Calculated properties

- ε-Fe5Al8, In at the Al position (In(Al)) (11-fold site), 1 in 16: HSE06 density of states within about 0.4 eV of the Fermi level 0.292 states/eV per atom, spin polarisation near the Fermi level -4.02 %, net spin moment of the cell 23.92 μB, largest spin moment on one atom 2.966 μB
- Te4O9 (space group R-3, rhombohedral), Bi at the Te position (Bi(Te)) (6-fold site), 1 in 8: CAM-B3LYP calculated widest gap near the Fermi level 3.165 eV, calculated gap between filled and empty levels 0.000 eV
- Ba2RuAlO6 (space group R-3m), neutral Ba vacancy (site 1 of 2), 40-atom cell: PBEsol (remark: not the ground state; doubtful: two programs disagree under PBEsol) net spin moment of the cell 6.056 μB
- Cd2HgTe3 (space group P-4m2), neutral Cd vacancy (site 2 of 3), 24-atom cell: v2-sregTM calculated gap between filled and empty levels 0.000 eV
- YScAs2O8 (space group I-4m2, tetragonal), neutral interstitial H (H(i)), 36-atom cell: HSE06 calculated widest gap near the Fermi level 2.326 eV, calculated gap between filled and empty levels 1.991 eV, net spin moment of the cell 1 μB, largest spin moment on one atom 0.257 μB
- AlZn7S5Te3 (space group P1, triclinic), close pair: PBEsol calculated widest gap near the Fermi level 0.296 eV, calculated gap between filled and empty levels 0.296 eV
- ScTaS4 (space group P2/m, monoclinic), sheet, 1 layer: sX-LDA (remark: doubtful: this k-mesh is coarse for a metal) ionization energy 6.6 eV
- TaVMo (space group P4/nmm, tetragonal), (100) face, 6.2 Å film: r²SCAN surface energy 3.1 J/m2
- FeCuO3 (space group R-3, rhombohedral), (0001) face, 18.2 Å film: r²SCAN (remark: not the ground state) calculated band gap 0.0 eV
- Co2Pt3Ni (space group P-3m1, trigonal): r²SCAN density of states within about 0.4 eV of the Fermi level 0.905 states/eV per atom, spin polarisation near the Fermi level -58.23 %, largest spin moment on one atom 2.129 μB
- As2PTe3 (space group Cm, monoclinic): r2SCAN+D3(BJ) energy of mixing from AsTe and PTe in the P-3m1 structure 1.364 meV/atom
- MgLa2Zn4In3 (space group C222), Ge substituting for In (4-fold site), 1 in 9: r²SCAN density of states within about 0.4 eV of the Fermi level 0.343 states/eV per atom
- Ag2Cu2In (space group R-3m), (11-20) surface, 10.1 Å film: PBEsol surface energy 0.7 J/m2
- KZn4P3 (space group R-3m, rhombohedral), (11-20) face, 10.0 Å film: HSE06 electron affinity 3.1 eV
- Sc4AgZn2In (space group R-3m, rhombohedral), Al at the Zn position (Al(Zn)), 1 in 8: HSE06 density of states within about 0.4 eV of the Fermi level 0.529 states/eV per atom
- SrAl2As2 (space group P63/mmc, hexagonal): r2SCAN+D3(BJ)-ATM mean electron effective mass 0.32 m_e
- Sc3Zr2Co2 (space group C2/m, monoclinic), (001) face, 22.3 Å film: LDA work function 2.8 eV
- Zr4Ni8AlGaSb2 (space group C2/m, monoclinic): HSE06 density of states within about 0.4 eV of the Fermi level 0.390 states/eV per atom, energy of mixing from Zr2Ni4GaSb and Zr2Ni4AlSb in the P-3m1 structure -0.454 meV/atom
- Ba2CaBiO6 (space group R-3), Cd substituting for Ca, 1 in 4: HSE06 (remark: doubtful: it includes the strain energy of another functional's geometry) substitution energy 3.8 eV
- In2AlNAs2 (space group P3m1, trigonal), (11-20) face, 5.9 Å film: r2SCAN+D3(BJ)-ATM ionization energy 5.1 eV
- WMoCrC3 (space group P3m1, trigonal), (11-20) face, 8.5 Å film: HSEsol density of states within about 0.2 eV of the Fermi level 0.291 states/eV per atom
- Cs3RbBr4F4 (space group Amm2, orthorhombic): PET-MAD-S 1.6 (machine-learned potential) formation energy -2.0 eV/atom
- BaMgAsF (space group P4/nmm, tetragonal), (100) face, 13.1 Å film: LDA ionization energy 4.0 eV
- CsCdBiBr6 (space group P312, trigonal), (11-20) face, 3.6 Å film: HSE06 ionization energy 7.2 eV
- Ba3MnSn2O9 (space group P-3m1, trigonal), Bi at the Sn position (Bi(Sn)), 1 in 4: r²SCAN (remark: doubtful: it includes the strain energy of another functional's geometry) substitution energy 2.6 eV
- AgCd2GaSe4 (space group I-42m, tetragonal), As at the Se position (As(Se)), 1 in 16: CAM-B3LYP (remark: doubtful) calculated widest gap near the Fermi level 3.032 eV; vs measured: undoped AgCd2GaSe4 (phase not stated): band gap = 1.7 eV (293 K, approximate value)
- MnFe2PtNi2 (space group P4mm, tetragonal): r²SCAN (remark: not the ground state) density of states within about 0.4 eV of the Fermi level 0.684 states/eV per atom, spin polarisation near the Fermi level -56.56 %, largest spin moment on one atom 3.877 μB
- CoPt2Ni4 (space group R3m, rhombohedral), (11-20) face, 6.5 Å film: r²SCAN mean distance to the nearest neighbour 2.437 Å, distance between the film's outermost nuclei 5.375 Å, shortest distance between two atoms 2.308 Å
- CaAl2O4 (space group P21/m), Nb substituting for Ca, 1 in 4: r2SCANh calculated widest gap near the Fermi level 3.484 eV, calculated gap between filled and empty levels 1.483 eV, net spin moment of the cell 1 μB, largest spin moment on one atom 0.604 μB
- Ga2AlBP4 (space group P3m1), neutral P-on-Al antisite, 32-atom cell: LDA largest spin moment on one atom 0.000 μB
- Mg6RhAg (space group C2/m, monoclinic), Zn at the Mg position (Zn(Mg)) (13-fold site), 1 in 24: LDA density of states within about 0.4 eV of the Fermi level 0.339 states/eV per atom
- Pt3In (space group C2/m, monoclinic), neutral interstitial N (N(i)), 32-atom cell: HISS density of states within about 0.4 eV of the Fermi level 0.375 states/eV per atom